Simulation summary

compound; space group; method; result
C14H20O3S; C2; r2SCAN+rVV10; "number of 2p electrons per carbon atom in filled states 3.0; DOS-weighted average of E − E_VBM over occupied C 2p states -4.28 eV; number of 1s electrons per hydrogen atom in filled states 0.7; DOS-weighted average of E − E_VBM over occupied H 1s states -5.25 eV; number of 2p electrons per oxygen atom in filled states 4.7; DOS-weighted average of E − E_VBM over occupied O 2p states -3.20 eV"
lithium mercury iridium oxide Li₂Hg₂IrO₆; C2/m; r2SCAN; "number of 5d electrons per mercury atom in filled states 9.7; DOS-weighted average of E − E_VBM over occupied Hg 5d states -7.06 eV; number of 5d electrons per iridium atom in filled states 6.1; DOS-weighted average of E − E_VBM over occupied Ir 5d states -5.03 eV; number of 2p electrons per oxygen atom in filled states 5.0; DOS-weighted average of E − E_VBM over occupied O 2p states -3.48 eV"
Cs3Li2F6; I4/mmm; r2SCAN; "number of 5p electrons per cesium atom in filled states 5.9; centre of gravity of the occupied Cs 5p states with respect to the Fermi energy -4.80 eV; number of 2p electrons per fluorine atom in filled states 5.7; centre of gravity of the occupied F 2p states with respect to the Fermi energy -1.02 eV"
sodium cerium plutonium sulfide Na₃CePu₃S₈; R3̄m; r2SCAN+rVV10; "number of 3p electrons per sulfur atom in filled states 4.6; DOS-weighted average of E − E_VBM over occupied S 3p states -2.71 eV"
P₂S₆Ti; R3; r2SCAN+rVV10; "number of 3d electrons per titanium atom in filled states 2.6; DOS-weighted average of E − E_VBM over occupied Ti 3d states -2.43 eV; number of 3p electrons per phosphorus atom in filled states 2.9; number of 3p electrons per sulfur atom in filled states 4.5; DOS-weighted average of E − E_VBM over occupied S 3p states -2.40 eV"
Mg-In-Al compound Mg₈InAl₂; Imm2; r2SCAN; "number of 5s electrons per indium atom in filled states 1.7; centre of gravity of the occupied In 5s states with respect to the Fermi energy -5.98 eV; number of 5p electrons per indium atom in filled states 3.9; centre of gravity of the occupied In 5p states with respect to the Fermi energy -2.47 eV; number of 3p electrons per aluminum atom in filled states 3.7; centre of gravity of the occupied Al 3p states with respect to the Fermi energy -2.45 eV"
rubidium potassium sodium bromide RbKNa₂Br₄; P2/m; r2SCAN+rVV10; "number of 4p electrons per rubidium atom in filled states 6.0; DOS-weighted average of E − E_VBM over occupied Rb 4p states -8.81 eV; number of 3p electrons per potassium atom in filled states 6.0; DOS-weighted average of E − E_VBM over occupied K 3p states -11.68 eV; number of 4p electrons per bromine atom in filled states 5.8; DOS-weighted average of E − E_VBM over occupied Br 4p states -0.67 eV"
barium lanthanum iron oxide Ba₂LaFe₂O₇; I4/mmm; r2SCAN+U; "number of 3d electrons per iron atom in filled states 5.6; centre of gravity of the occupied Fe 3d states with respect to the Fermi energy -6.39 eV; number of 2p electrons per oxygen atom in filled states 5.1; centre of gravity of the occupied O 2p states with respect to the Fermi energy -2.88 eV"
Ba-Au-In-Ga compound Ba₂AuIn₃Ga₄; P4̄m2; r2SCAN; "number of 5p electrons per barium atom in filled states 5.9; centre of gravity of the occupied Ba 5p states with respect to the Fermi energy -13.78 eV; number of 5d electrons per gold atom in filled states 9.7; centre of gravity of the occupied Au 5d states with respect to the Fermi energy -4.49 eV; number of 5s electrons per indium atom in filled states 1.1; centre of gravity of the occupied In 5s states with respect to the Fermi energy -5.88 eV"
Ti-Ni-Zn compound TiNi₅Zn₂; I4/mmm; r2SCAN; "number of 3d electrons per titanium atom in filled states 3.0; centre of gravity of the occupied Ti 3d states with respect to the Fermi energy -2.55 eV; number of 3d electrons per nickel atom in filled states 8.9; centre of gravity of the occupied Ni 3d states with respect to the Fermi energy -1.86 eV; number of 3d electrons per zinc atom in filled states 10; centre of gravity of the occupied Zn 3d states with respect to the Fermi energy -7.42 eV"
Ca2MgWO6; P21/c; r2SCAN; "number of 5d electrons per tungsten atom in filled states 3.1; DOS-weighted average of E − E_VBM over occupied W 5d states -3.92 eV; number of 2p electrons per oxygen atom in filled states 5.1; DOS-weighted average of E − E_VBM over occupied O 2p states -1.80 eV"
Rb2CrI2Cl2; Cmce; r2SCAN+U+rVV10; "number of 3p electrons per chlorine atom in filled states 5.6; DOS-weighted average of E − E_VBM over occupied Cl 3p states -3.59 eV"
technetium nitride Tc₂N; P6₃/mmc; r2SCAN; "number of 4d electrons per technetium atom in filled states 5.7; centre of gravity of the occupied Tc 4d states with respect to the Fermi energy -3.75 eV; number of 2p electrons per nitrogen atom in filled states 4.0; centre of gravity of the occupied N 2p states with respect to the Fermi energy -6.46 eV"
Sc-Zr-Pt-Sn compound ScZr₄Pt₅Sn₅; R3m; r2SCAN; "number of 5s electrons per tin atom in filled states 1.4; centre of gravity of the occupied Sn 5s states with respect to the Fermi energy -7.49 eV; number of 5p electrons per tin atom in filled states 3.1; centre of gravity of the occupied Sn 5p states with respect to the Fermi energy -2.55 eV"
Tl2Sn2Se3; C2/m; r2SCAN+rVV10; "number of 4p electrons per selenium atom in filled states 4.5; centre of gravity of the occupied Se 4p states with respect to the Fermi energy -3.22 eV"
Sr-Ir-Pd-Ga compound SrIrPdGa₂; P4/nmm; r2SCAN; "number of 4p electrons per gallium atom in filled states 2.2; centre of gravity of the occupied Ga 4p states with respect to the Fermi energy -3.12 eV"
O₈P₂Rb₂V; P2₁2₁2₁; r2SCAN+U; "number of 4p electrons per rubidium atom in filled states 6.0; DOS-weighted average of E − E_VBM over occupied Rb 4p states -9.57 eV; number of 3d electrons per vanadium atom in filled states 3.0; DOS-weighted average of E − E_VBM over occupied V 3d states -3.30 eV; number of 3p electrons per phosphorus atom in filled states 1.1; DOS-weighted average of E − E_VBM over occupied P 3p states -6.31 eV"
Bi2Ir2O7; Fd-3m; r2SCAN; "number of 2p electrons per oxygen atom in filled states 4.9; centre of gravity of the occupied O 2p states with respect to the Fermi energy -4.89 eV"
cesium barium neptunium oxide CsBaNpO₄; I4mm; r2SCAN+U; "number of 5p electrons per cesium atom in filled states 5.9; DOS-weighted average of E − E_VBM over occupied Cs 5p states -8.51 eV; number of 5p electrons per barium atom in filled states 5.9; DOS-weighted average of E − E_VBM over occupied Ba 5p states -13.00 eV; number of 6d electrons per neptunium atom in filled states 1.6; DOS-weighted average of E − E_VBM over occupied Np 6d states -4.12 eV"
Cd₂Cs₂Po₂S; C2/m; r2SCAN+rVV10; "number of 5p electrons per cesium atom in filled states 6.0; DOS-weighted average of E − E_VBM over occupied Cs 5p states -8.25 eV; number of 4d electrons per cadmium atom in filled states 10; DOS-weighted average of E − E_VBM over occupied Cd 4d states -8.22 eV; number of 6p electrons per polonium atom in filled states 5.1; DOS-weighted average of E − E_VBM over occupied Po 6p states -1.40 eV"
zirconium palladium phosphide Zr₂Pd₂P₃; C2/m; r2SCAN; "number of 4d electrons per zirconium atom in filled states 3.1; centre of gravity of the occupied Zr 4d states with respect to the Fermi energy -3.10 eV; number of 4d electrons per palladium atom in filled states 9.2; centre of gravity of the occupied Pd 4d states with respect to the Fermi energy -4.02 eV; number of 3p electrons per phosphorus atom in filled states 3.7; centre of gravity of the occupied P 3p states with respect to the Fermi energy -4.35 eV"
neptunium ruthenium germanide Np₄Ru₇Ge₆; Im3̄m; r2SCAN; "number of 6d electrons per neptunium atom in filled states 2.7; centre of gravity of the occupied Np 6d states with respect to the Fermi energy -3.42 eV; number of 5f electrons per neptunium atom in filled states 4.0; centre of gravity of the occupied Np 5f states with respect to the Fermi energy -1.36 eV; number of 4d electrons per ruthenium atom in filled states 7.2; centre of gravity of the occupied Ru 4d states with respect to the Fermi energy -2.65 eV"
calcium zirconium tin nitride Ca₃Zr₂SnN₆; C2/m; r2SCAN; "number of 2p electrons per nitrogen atom in filled states 4.4; DOS-weighted average of E − E_VBM over occupied N 2p states -1.96 eV"
C13H11ClN2O2; P-1; r2SCAN+rVV10; "number of 2p electrons per carbon atom in filled states 2.7; DOS-weighted average of E − E_VBM over occupied C 2p states -5.02 eV; number of 1s electrons per hydrogen atom in filled states 0.6; DOS-weighted average of E − E_VBM over occupied H 1s states -5.89 eV; number of 2p electrons per oxygen atom in filled states 4.7; DOS-weighted average of E − E_VBM over occupied O 2p states -3.14 eV"